Calculated properties

Crystal	Symmetry	System	Method	Remark	Substitution energy [eV]
monoclinic ordered In₀.₅Al₀.₅P	Pm, No. 6	Se substitutional on P (Se_P) (site 1 of 6), substituted fraction x = 1/12	r²SCAN	-	0.59
zinc-blende AlAs	F4̄3m, No. 216	Bi substitutional on As (Bi_As), substituted fraction x = 1/27	r²SCAN	-	1.77
triclinic ordered GaP₀.₅Sb₀.₅	P1, No. 1	Cd substitutional on Ga (Cd_Ga) (site 4 of 6), substituted fraction x = 1/12	HSE06	doubtful: it includes the strain energy of another functional's geometry	1.27
pyrite-type PdN₂	-	Ti substitutional on Pd (Ti_Pd), substituted fraction x = 1/16	r²SCAN	-	-2.07
ScCu2InO4	C2/m	Ni substituting for Cu (site 2 of 3), 1 in 8	HSE06	doubtful: it includes the strain energy of another functional's geometry	-0.11
monoclinic Al₄Cu₄WTa₃	Cm, No. 8	Hf substitutional on Ta (Hf_Ta) (next to 7 Al, 5 Cu, 1 Ta and 3 W), substituted fraction x = 1/9	rev-vdW-DF2	doubtful: it includes the strain energy of another functional's geometry	-0.41
GeSi7	I-42m	Sb substituting for Si (site 2 of 3), 1 in 28	r2SCAN+rVV10	doubtful: it includes the strain energy of another functional's geometry	1.07
tetragonal Ni₆CoTi	P4/mmm, No. 123	Mn substitutional on Ni (Mn_Ni) (site 2 of 2), substituted fraction x = 1/24	PET-OMat-S (machine-learned potential)	-	0.17
hexagonal In₆Pt₄Ba	P6̄m2, No. 187	Pb substitutional on In (Pb_In) (12-fold site), substituted fraction x = 1/18	HSE06	-	0.57
Ta3WIr4	Pmmm	Au substituting for Ir (next to 4 Ir, 6 Ta and 2 W), 1 in 16	LDA	doubtful: it includes the strain energy of another functional's geometry	1.07
Hf2Ir2Co2InAl	P-4m2	Rh substituting for Co, 1 in 8	PBEsol	-	-0.87
triclinic AlIn₅As₂Sb₄	P1, No. 1	Te substitutional on Sb (Te_Sb) (site 2 of 4), substituted fraction x = 1/12	SevenNet-l3i5 (machine-learned potential)	-	-0.28
tetragonal SiS₂	-	Cr substitutional on Si (Cr_Si), substituted fraction x = 1/8	rSCAN	doubtful: it includes the strain energy of another functional's geometry	2.08
cubic RuYKH₆	F4̄3m, No. 216	Sr substitutional on K (Sr_K), substituted fraction x = 1/8	PET-OMat-S (machine-learned potential)	-	-1.69
monoclinic Ni₃Pt₄TiSi₈	Pm, No. 6	Ru substitutional on Pt (Ru_Pt) (site 2 of 4), substituted fraction x = 1/8	PBEsol	-	0.30
stannite Cu2CdSnS4	I-42m	Pt substituting for Cd, 1 in 4	PBEsol	-	1.68
hexagonal Rh₃Cr	P6̄m2, No. 187	Ni substitutional on Rh (Ni_Rh) (next to 3 Cr and 9 Rh), substituted fraction x = 1/27	r²SCAN	-	0.43
tetragonal Al	I4/mmm, No. 139	Au at a substitutional site (Au_Al), substituted fraction x = 1/36	SevenNet-0 (machine-learned potential)	-	-0.65
rhombohedral CoRuVSi₃	R3m, No. 160	Pd substitutional on Ru (Pd_Ru), substituted fraction x = 1/4	rMS-RPBEl	doubtful: it includes the strain energy of another functional's geometry	-0.05
trigonal Cu₂Au₇	P3̄1m, No. 162	Pd substitutional on Au (Pd_Au) (next to 6 Au and 6 Cu), substituted fraction x = 1/21	PET-OMat-S (machine-learned potential)	-	-0.31
monoclinic Sn₂Pd₄Ca₃	C2/m, No. 12	Ga substitutional on Sn (Ga_Sn), substituted fraction x = 1/8	r²SCAN	-	0.10
tetragonal Ni₅GeSi	P4/mmm, No. 123	Ga substitutional on Ge (Ga_Ge), substituted fraction x = 1/4	r²SCAN	-	-0.06
tetragonal AlPdBaSi₂	I4̄m2, No. 119	Rb substitutional on Ba (Rb_Ba), substituted fraction x = 1/5	TM	doubtful: it includes the strain energy of another functional's geometry	2.28
SrHg3	P63/mmc	Ba substituting for Sr, 1 in 6	LDA	-	0.21